InGaZnO<sub>4</sub> in a low-density amorphous state at 5.53 g/cm³, O atom (bonded to 2 In, 1 Ga and 1 Zn; 2.27 Å from the defect) at interstitial H (charge -1; as a hydroxyl; nearest metals Zn at 2.4 Å, Ga at 2.5 Å, In at 2.5 Å, In at 2.8 Å and Ga at 3.2 Å); LAK on r2SCAN geometries (remark: such values missed their lab check; a learned potential made the glass; metals trap two of the electrons, and in HSE06 such forms are almost never as stable as charge +1; includes a lasting rearrangement of the glass); ¹⁷O quadrupolar coupling constant C_Q: 3.18 MHz